DFT results

According to DFT-PBE, Mn2CuCoSnGe (space group P3m1) (2 + 2 superlattice) has a computed band gap of 0.0 eV.
According to DFT-r2SCAN, InGaAs2 (space group Pmc21) has a computed band gap of 0.4 eV. Measurements on Ga0.5In0.5As (alloy) find a band gap of 0.8 eV (polycrystal, 100 K, direct, n = 5e16 to 2.5e18 cm-3, photoconductivity).
At the AM05 level, cubic perovskite CsHgF3 (space group Pm-3m) shows a computed band gap of 0.6 eV.
At the HSE06+D3(BJ) level, a sheet of Bi2SSe2 shows a computed band gap of 1.6 eV.